Calculated properties

formula  symmetry  case  theory  result
ZrTa2  Fd-3m  -  WC  density of states within about 0.2 eV of the Fermi level 1.906 states/eV per atom
Sc2ZrAs2S2  Pmmm  -3% biaxial strain in the (010) plane  DFT-PBEsol  density of states within about 0.2 eV of the Fermi level 0.374 states/eV per atom; energy relative to the unstrained cell 33.12 meV/atom; mean in-plane stress, positive in tension -9.151 GPa